Simulation summary

Calculations on CrAl4 in I4/m with r²SCAN yield a B0 of 92 GPa.
Calculations on AlRhO3 in P63/mmc with r²SCAN yield a B0 of 242 GPa.
Calculations on the calcium bismuth hafnium oxide Ca2BiHfO6 in #146 with r²SCAN yield a B0 of 133 GPa.
With r²SCAN, we obtain for the scandium nickel silicide ScNiSi3 in #65 a B0 of 135 GPa.